Formula	Space group	experimental value	Functional	Result
Fe2 Mn3 Si3	P63/mcm	-	DFT-r2SCAN	crystallographic density Dx 6.15 g/cm³; formation energy ΔEcp relative to the most competing phases -14 meV per atom; cohesive energy (E_coh) 4.49 eV per atom; D(EF) 0.39 per eV per atom
P5 Pd1 V4	P63/mmc	-	DFT-r2SCAN	crystallographic density Dx 5.42 g/cm³; cohesive energy (E_coh) 4.75 eV per atom; D(EF) 0.41 per eV per atom
AlOF (aluminum oxyfluoride)	P-3	-	DFT-PBE	crystallographic density Dx 3.11 g/cm³; formation energy ΔEcp relative to the most competing phases 48 meV per atom; cohesive energy (E_coh) 5.74 eV per atom
Ba1 Li2 Si1 Te4	I-42m	-	DFT-PBE	crystallographic density Dx 4.46 g/cm³; formation energy ΔEcp relative to the most competing phases -23 meV per atom; cohesive energy (E_coh) 3.32 eV per atom
CaGa2S4 (calcium thiogallate)	I-4	-	vdW-DF3-opt2	crystallographic density Dx 3.26 g/cm³
1T-TaSe2	P-3m1	density = 8.569 g/cm³ (1T)	r²SCAN+rVV10	crystallographic density Dx 8.48 g/cm³; cohesive energy (E_coh) 5.49 eV per atom; D(EF) 0.53 per eV per atom
Pd1 Pt1 Se2	Pmmm	-	DFT-r2SCAN	crystallographic density Dx 8.76 g/cm³; formation energy ΔEcp relative to the most competing phases 25 meV per atom; cohesive energy (E_coh) 4.08 eV per atom; D(EF) 0.10 per eV per atom
Lu1 S2 Tl1	R-3m	-	r²SCAN+rVV10	crystallographic density Dx 7.49 g/cm³; cohesive energy (E_coh) 4.96 eV per atom
Co1 Ga1 Pt2	I4/mmm	-	DFT-r2SCAN	crystallographic density Dx 15.44 g/cm³; formation energy ΔEcp relative to the most competing phases 2 meV per atom; cohesive energy (E_coh) 5.18 eV per atom; D(EF) 0.25 per eV per atom
Pd1 Pt3 Se4	Cmmm	-	r²SCAN+rVV10	crystallographic density Dx 9.77 g/cm³; cohesive energy (E_coh) 4.53 eV per atom; D(EF) 0.049 per eV per atom
Li6BeSiN4	I-4	-	DFT-r2SCAN	crystallographic density Dx 2.35 g/cm³; cohesive energy (E_coh) 3.95 eV per atom
B2 C2 Th1	P4/mbm	-	DFT-r2SCAN	crystallographic density Dx 8.28 g/cm³; formation energy ΔEcp relative to the most competing phases 21 meV per atom; cohesive energy (E_coh) 7.16 eV per atom; D(EF) 0.22 per eV per atom